First-principles data

| crystal | space group | theory | volume per atom [Å³/atom] |
|---|---|---|---|
| Ag2TiCl6 | R-3, no. 148 | PBEsol | 23 |
| LaYCu2O4 | P-3m1, no. 164 | AM05 | 17 |